Simulation summary

Formula; Symmetry; Case; Functional; Remark; Result
single gas-phase pair of neutral K and Ru atoms; -; lowest-energy state found, classical scattering from the repulsive branch, K incident on Ru at rest, as a function of laboratory energy; scalar-relativistic r²SCAN; not checked against measurements; "nuclear stopping cross section (at 139 eV) 216 eV Å²; nuclear stopping cross section (at 416 eV) 402 eV Å²; nuclear stopping cross section (at 1387 eV) 725 eV Å²; nuclear stopping cross section (at 4161 eV) 1070 eV Å²"
B3 aluminium arsenide; -; Nb on the Al site (Nb_{Al}); r²SCAN with HSE06 band edges; such peaks were too low in GaN; emission peak if radiative (electron capture at charge +1) 1.15 eV
a-InGaO (In:Ga = 1:1); -; "O atom (neighbours Ga at 1.95 Å (which has 3 O), In at 2.23 Å (6 O), In at 2.23 Å (6 O), In at 2.37 Å (6 O); 2.6 Å from the defect) at an O vacancy (charge 0; the missing O was bonded to 1 In and 2 Ga; nearest metals Ga at 1.7 Å, Ga at 1.7 Å, In at 2.5 Å, In at 2.9 Å and Ga at 3.2 Å)"; r²SCAN with a full core hole; "such values missed their lab check; a learned potential made the glass"; "shift of the onset of the O K-edge absorption (relative to the same atom without the defect) -0.04 eV; shift of the centroid of the O K-edge absorption (relative to the same atom without the defect) -0.41 eV"
tricarbonyl(1,3-cyclohexadiene)ruthenium adsorbed on diamond(100)-(2×1), with one H on each dimer atom; -; coverage 0.99 per nm², intact; HSE06-D3//r²SCAN+rVV10; not checked against measurements; adsorption energy (negative if bound) -0.56 eV
TaI5 + AlH3 → TaHI4 + AlH2I (gas-phase ligand exchange); -; -; PBE0-D3(BJ)//ωB97X-D3(BJ); not checked against measurements; reaction enthalpy at 298 K -54.4 kJ/mol
pyridine adsorbed on bare hexagonal La2O3(0001); -; coverage 0.83 per nm², intact; ωB97M-V//r²SCAN+rVV10; -; adsorption energy (negative if bound) -0.88 eV
bare Mo(110); -; reaction SiMe3(NEt2) → SiMe3* + NEt2* (SiMe3(NEt2) = (diethylamino)trimethylsilane), 1.12 nm² cell; optB88-vdW//r²SCAN+rVV10; r2SCAN+rVV10 missed its lab check on barriers; "activation barrier (from the adsorbed state) 0.83 eV; transition-state energy (relative to the separated reactants) -0.21 eV"
Si(111), with one H on each top Si atom, after replacing 7.8 H per nm² by Cl; -; 1.15 nm² cell; RPBE//r²SCAN+rVV10; r2SCAN+rVV10 missed its lab check on level shifts; shift of the vacuum level from the unmodified surface (against the potential deep in the slab) 1.02 eV
amorphous SiO2 with 4.1 OH per nm²; -; "reaction C3H9OSi* + H* → C3H10OSi at a full inhibitor layer of hexamethyldisilazane (bound by SiMe3(NHSiMe3) + H* → SiC3H9* + SiC3H11N; 2.8 per nm²), 1.45 nm² cell"; transition-state theory on r²SCAN+rVV10; "this method missed its lab check on layers' densities and losses; a lower path may exist; an unconfirmed saddle; one patch of a glass that a learned potential made; the loss may only thin the layer; the slab has a lower form; with estimated vibrations"; "log10 of the net rate per site in s⁻¹, ignoring competing reactions (150 °C) -5.5; log10 of the net rate per site in s⁻¹, ignoring competing reactions (250 °C) -1.4; log10 of the net rate per site in s⁻¹, ignoring competing reactions (350 °C) 1.1; log10 of the net rate per site in s⁻¹, ignoring competing reactions (450 °C) 2.8"
CO⁺ + B + 2e⁻ fragmentation channel of gas-phase B(CO) under electron ionization; -; -; CCSD(T)//ωB97X-D3(BJ); not checked against measurements; thermochemical threshold energy at 0 K 14.74 eV
adsorbed Ni(CH3N(CH3)CH2CHN(CH3)CH3)Cl2 on the aluminum/nickel-terminated (110) surface of NiAl; -; -; rev-vdW-DF2; some starts fell apart, so it may be short-lived; "Ni-N bond length within the adsorbate 2.09 Å; longest C-N bond length within the adsorbate 1.51 Å; C-C bond length within the adsorbate 1.53 Å; longest Ni-Cl bond length within the adsorbate 2.49 Å"
titanium trialuminide (TiAl3); I4/mmm, tetragonal; Fe on the Ti site (Fe_{Ti}); RPBE on r²SCAN geometries; not checked against measurements; solution energy (against bulk Fe and bulk Ti) 1.18 eV
elementary step Ti(CH3)2* → Ti(CH3)* + CH3* over the Si termination of C49-TiSi2(021) indexed with a < c < b; -; -; harmonic transition-state theory on r²SCAN+rVV10//rev-vdW-DF2; "the same calculation in rev-vdW-DF2 missed its lab check on barriers; a bond is so stretched that an adsorbate may be little more than its pieces; the path may not begin at the reactant's pose; DFT didn't follow the whole path"; "log10 of the forward rate constant in s⁻¹ (200 °C) 11.2; log10 of the forward rate constant in s⁻¹ (300 °C) 11.6; log10 of the forward rate constant in s⁻¹ (400 °C) 11.8"
single gas-phase pair of neutral Fe and Br atoms; -; lowest-lying state found, central collision (b = 0), energy in the centre-of-mass frame; scalar-relativistic MP2; "not checked against measurements; less sure, as one determinant describes the pair poorly"; "distance of closest approach (at 1 eV) 1.703 Å; distance of closest approach (at 3 eV) 1.610 Å"
gas-phase ligand exchange MoO2Cl2 + Al(N(CH3)2)3 → MoO2(N(CH3)2)Cl + Al(N(CH3)2)2Cl; -; -; transition-state theory with Eckart tunneling on ωB97M-V//ωB97X-D3(BJ); "not checked against measurements; overstated, as the saddle lies below the reactants; the pair may be trapped as a complex"; "log10 of the reaction probability per collision (100 °C, high-pressure limit) -0.1; log10 of the reaction probability per collision (200 °C, high-pressure limit) -1.0; log10 of the reaction probability per collision (300 °C, high-pressure limit) -2.0; log10 of the reaction probability per collision (400 °C, high-pressure limit) -2.8"
the gas-phase reaction PCl2(SMe) → PCl2 + SMe; -; -; a collision-limit estimate on PBE0-D3(BJ); not checked against measurements; "log10 of an upper bound on the high-pressure rate constant in s⁻¹ (200 °C) -9.3; log10 of an upper bound on the high-pressure rate constant in s⁻¹ (300 °C) -4.5; log10 of an upper bound on the high-pressure rate constant in s⁻¹ (400 °C) -1.0"
electron-impact ion-pair formation of Ni⁺ and I⁻ from gas-phase NiI; -; -; B2GP-PLYP-D3(BJ)//ωB97X-D3(BJ); not checked against measurements; thermochemical threshold energy at 0 K 7.65 eV
isolated Mo atom on suspended defect-free single-layer 2H-WSe2, strained 6% biaxially in tension; -; TS for passing through the sheet; r²SCAN+rVV10; -; deformation energy of the sheet 0.97 eV
OH-terminated amorphous Al2O3 (7.2 OH nm⁻²); -; "reaction O-H* + MoCl5 → O-MoCl4* + HCl at a full inhibitor layer of acetic acid (bound by AcOH + OH* → C2H3O2* + H2O; 5.4 per nm²), less one molecule per cell,, in-plane cell area 1.11 nm², pressure of the gas 10 Pa"; transition-state theory on r²SCAN+rVV10; "not checked against measurements; a surface atom is drawn up, over an unknown barrier; from a constrained structure, not a true saddle; one patch of a glass that a learned potential made; the reference layer relaxed to a lower form; the slab has a lower form; the top may be a constrained point on the way into the layer; with estimated vibrations"; "log10 of the net rate per site in s⁻¹, ignoring competing reactions (250 °C) -14.0; log10 of the net rate per site in s⁻¹, ignoring competing reactions (400 °C) -11.4; log10 of the net rate per site in s⁻¹, ignoring competing reactions (550 °C) -9.8"
InGaZnO4 in the amorphous phase; -; "O atom (bonded to 2 In, 1 Ga and 1 Zn; 2.89 Å from the defect) at interstitial H (charge -1; as H on metal; nearest metals Ga at 1.8 Å, In at 1.9 Å, Ga at 2.7 Å, Zn at 3.0 Å and In at 3.1 Å)"; HSE06 on r²SCAN geometries; "such values missed their lab check; a learned potential made the glass; usually not the lowest form at this charge"; quadrupole coupling C_Q of ¹⁷O 3.71 MHz
dissociative ionization of gaseous AgI by electron impact to give Ag + I⁺ + 2 e⁻; -; -; ωB97M-V//ωB97X-D3(BJ); "not checked against measurements; includes a large, rough spin-orbit shift"; thermochemical threshold energy at 0 K 12.78 eV
second TS of hydrolytic Ga–P bond scission by H2O in aqueous Ga(OH)2(H2O)-PH2 (a molecular model of GaP); -; "6 further explicit waters, in pure water, hydrolysis; at this point: Ga-P breaks"; B3LYP-D4/C-PCM; -; "Ga-P distance (bond to the leaving group) 3.161 Å; magnitude of the imaginary frequency 38 cm-1"
the gas-phase dissociative electron attachment e⁻ + MoMeCl → MoCl⁻ + CH3; -; -; ωB97M-V//ωB97X-D3(BJ); "not checked against measurements; a ground state's spin is unsure"; thermochemical threshold energy at 0 K 1.20 eV
gas-phase dissociative electron attachment e⁻ + RuCpCl(CO) → RuCl(CO) + Cp⁻; -; -; PBE0-D3(BJ)//ωB97X-D3(BJ); "not checked against measurements; a ground state's spin is unsure"; thermochemical threshold energy at 0 K 2.18 eV